Calculated properties

## non-crystalline InGaZnO4, In atom (bonded to 5 O; 2.72 Å from the defect) at interstitial H (charge -1; as H on metal; nearest metals In at 2.1 Å, In at 2.1 Å, Zn at 2.7 Å, Ga at 2.7 Å and In at 2.7 Å)
HSE06 on r²SCAN geometries results
remark: such values missed their lab check, which had only other elements; a learned potential made the glass; usually not the lowest form at this charge
QCC C_Q for In-115: 159 MHz

## amorphous InGaZnO_x (In/Ga/Zn molar ratio 5/1/6), In atom (neighbours O at 2.12, 2.14, 2.16, 2.16 and 2.22 Å; nearest metal Zn at 3.05 Å; 2.89 Å from the defect) at interstitial H (charge +1; as a hydroxyl; nearest metals Zn at 2.6 Å, Ga at 2.7 Å, Zn at 2.8 Å, Zn at 2.8 Å and In at 2.9 Å)
LAK on r²SCAN geometries results
remark: such values missed their lab check, which had only other elements; a learned potential made the glass
QCC C_Q for In-115: 244 MHz
quadrupolar asymmetry: 0.70